First-principles data

With r2SCAN ΔSCF on r2SCAN+rVV10 geometries, we obtain for a V atom (in Cl2OV; bonded to O and 2 Cl, and to N of the surface) of the adsorbed product of the step N-H* + VOCl3 → N-VOCl2* + HCl on β-Si₃N₄ (0001) with surface densities of 6.0 nm⁻² for NH₂ and 6.0 nm⁻² for NH (0.67 nm⁻² coverage) (remark: not checked against measurements; the product may have lower forms; less sure for a transition metal in a compound) an initial-state part of the V 2p3/2 shift (relative to V bonded to O and 3 Cl in gaseous VOCl3) of -2.19 eV.